Computed values

We ran ωB97M-V//r2SCAN+rVV10 on AlEt3 adsorbed on bare β-Si3N4(0001) (coverage 0.67 per nm², reacted: split into Al (on N) and 3 × C2H5 (on Si), 3 Al-C bonds opened) (remark: not checked against measurements; counts from the monomer, though the vapour can be largely dimers; the surface is metastable, as it has a lower form; other products may be lower) and found that its energy of reactive adsorption from the gas phase, negative for exothermic adsorption is -8.62 eV.
When polar orthorhombic (Pca21) ZrO2 with uncompensated vacancies on 3.12% of the O sites ((001) film at -2% biaxial strain, Zr32O62 cell, uniform polarization reversal through the tetragonal structure) is calculated with r2SCAN meta-GGA (remark: not checked against measurements), the ΔEsw (switching barrier) is 42.6 meV per formula unit, the energy of the polarization-reversed state with respect to the starting state, for a fixed dopant arrangement is 0.1 meV per formula unit and the switched charge density along c divided by two (Ps) is 60.1 μC/cm2.
When a nearest-neighbor N_O–Sc_Hf pair in monoclinic HfO₂ in P2₁/c (energetically preferred configuration in each charge state) is calculated with DD-r2SCAN (remark: the supercell may bias an open shell's anisotropy; not checked against measurements), the slope of defect formation energy vs. (001) biaxial tensile strain, charge state +1, Fermi level at VBM is -30 meV/% and the first derivative of the defect formation energy with respect to tensile strain, [100] uniaxial stress, q = +1, Fermi level pinned at the top of the valence band is -26 meV/%.
We ran r2SCAN meta-GGA on silver interstitial in methylated silica glass (SiCOH) with two methyls per three silicon atoms (charge state q = 0, lowest-energy site per supercell, averaged over supercells) (remark: not checked against measurements; the glass is a bond-switching model) and found that its insertion energy relative to bulk Ag is 2.63 eV and its solution energy relative to an isolated Ag atom is -0.25 eV.
We ran harmonic transition-state theory on RPBE//rev-vdW-DF2 on the reaction SiF4* → SiF3* + F* on Si-terminated MnP-type RhSi(011) (axes b < a < c) precovered with 15.2 Si per nm² (1.58 nm² cell) and found that its log10(k_rev/s⁻¹) at 300 °C, per site at unit coverages is -2.8 and its log10 of the reaction probability per incident gas molecule at 300 °C is -12.7.
When Co on Nb's site at the 1/2⟨111⟩ screw dislocation in Nb in Im-3m (Burgers vector 1/2⟨111⟩, line along ⟨111⟩, one defect per 8.5 Å of line) is calculated with DFT (PBEsol), the shortest interatomic distance to Co in the bulk crystal is 2.76 Å and the q_Löwdin(Co), bulk is 0.38 e.
We ran TASK on r2SCAN geometries on GaAlAs2 (P-4m2) with Zn on 12.5% of the Al sites (1.4×10²¹ cm⁻³) (ordered alloy, periodic array of neutral dopants, at the undoped r2SCAN lattice, no spin-orbit coupling) (remark: the same calculation in HSE06 missed its lab check) and found that its Drude effective mass for an equal density of holes in the rigid bands of the undoped host is 0.503 m_0 and its unscreened plasmon energy of the undoped host at matched hole density in the rigid-band approximation (RBA) is 1.94 eV.
We ran transition-state theory with Eckart tunneling on r2SCAN-D4//ωB97X-D3(BJ) on the ligand-exchange pathway from SiH₃N(CH₃)₂ + BBr₃ to SiH₂BrN(CH₃)₂ + BHBr₂ in the gas phase (remark: not checked against measurements) and found that its base-10 logarithm of the limiting high-pressure rate constant k∞ in cm³ molecule⁻¹ s⁻¹ at 100 °C is -19.1, its base-10 logarithm of the limiting high-pressure rate constant k∞ in cm³ molecule⁻¹ s⁻¹ at 200 °C is -18.4, its base-10 logarithm of the limiting high-pressure rate constant k∞ in cm³ molecule⁻¹ s⁻¹ at 300 °C is -17.9 and its base-10 logarithm of the limiting high-pressure rate constant k∞ in cm³ molecule⁻¹ s⁻¹ at 400 °C is -17.5.
We ran r2SCAN+rVV10 on a C atom (bonded to 2 H, C and S) of intact adsorbed BuSH on bare (110)-oriented tungsten surface (coverage = 0.88/nm2) (remark: at best metastable, as a reacted form is lower) and found that its C-H bond distance is 1.09 Å, its d(C–C) is 1.51 Å, its C-S bond distance is 1.85 Å and its z coordinate relative to the highest non-hydrogen atom of the slab without adsorbate is 3.3 Å.
We ran HSE06 on r2SCAN geometries on an O atom (bonded to 3 Ga at 1.84 to 1.93 Å) (the lower in coupling of 2 such) in amorphous Ga-Zn oxide (Ga:Zn = 5:1) (defect-free, quenched sample 3) (remark: such values missed their lab check; a learned potential made the glass) and found that its NQCC C_Q for ¹⁷O is 6.11 MHz.
When Mg-doped polar orthorhombic (Pca2_1) Hf₀.₅Zr₀.₅O₂ with Mg on 3.12% of cation sites, compensating vacancies on 1.56% and uncompensated vacancies on 1.56% of the O sites (at zero stress, one Zr₁₆Hf₁₅MgO₆₂ SQS realization, spatially uniform switching, roles of polar and spacer layers exchanged) is calculated with HSE06 on r2SCAN+rVV10 geometries (remark: not checked against measurements), the ΔEsw (switching barrier) is 51.2 meV per formula unit.
We ran r2SCAN+rVV10 on the reaction In(CH3)3(g) → In(CH3)2* + CH3* (dissociative adsorption; In(CH3)2 goes to the P atom and CH3 to the In atom) at two top atoms that face each other across a trough (bare In and bare P) on clean InP(110) surface (periodic cell with a 1.47 nm² cross section) and found that its change in the outward cell dipole on forming the adsorbed products, relative to the surface before the step is 0.31 e Å.
When the band of the O-H stretch of weakly hydrogen-bonded OH bonded to Si (one mode per cell) at the reacting site after the step O-SiMe3* + AlMe2(OiPr) → O-AlMe(OiPr)* + SiMe4 (earlier: SiMe3(NMe2) binds at O-H and loses NMe2 as HNMe2) on α-cristobalite SiO2(101) with 4.9 single silanols per nm² (1.6 nm² cell) is calculated with DFT (PBEsol) (remark: such values missed their lab check in r2SCAN+rVV10; the product may have lower forms), the harmonic frequency ω is 3429 cm-1.
We ran HISS on a nearest-neighbor Pt_Si–Oᵢ pair in Si (μ_tot(q = +1) = 1 μB, μ_tot(q = 0) = 0 μB) (remark: such values missed their lab check) and found that its relaxation energy in charge state +1, from the equilibrium geometry of charge state 0 is 0.14 eV, its Huang–Rhys factor S for relaxation in charge state +1 from the geometry of charge state 0 is 7.0, its effective vibrational energy ħΩ of the charge +1 state along the +1/0 configuration coordinate is 20 meV, its relaxation energy in charge state 0, from the equilibrium geometry of charge state +1 is 0.15 eV, its Huang–Rhys factor S for relaxation in charge state 0 from the geometry of charge state +1 is 7.4 and its effective vibrational energy ħΩ of the charge 0 state along the +1/0 configuration coordinate is 21 meV.
We ran r2SCAN ΔSCF on r2SCAN+rVV10 geometries on a Cl atom (bonded to Si, and to Mo of the surface; one of 2 alike) of intact adsorbed SiCl2 on bare (110)-oriented molybdenum surface (coverage = 0.89/nm2) (remark: its lab check passed, but had no case like this; at best metastable, as a reacted form is lower) and found that its Cl 2p3/2 BE (vs. EF, one-point calibration to experiment) is 198.92 eV.
When aqueous-phase H₂SO₅ oxidation of the Si-H bond in SiH₃-H (one-step oxidation mechanism, with 3 additional explicit waters, etchant as a preformed complex at 1 M) is calculated with DLPNO-CCSD(T)/CBS//B3LYP-D4 plus ωB97M-V/SMD solvation (remark: this method missed its lab check; B3LYP-D4 and ωB97M-V disagree, so the saddle may be misplaced), the largest free energy barrier at 25 °C measured from the reactants or any preceding minimum is 126.2 kJ/mol and the common logarithm of the transition-state theory (TST) rate per bond per second with 1 molar pre-associated etchant at 25 °C is -9.3.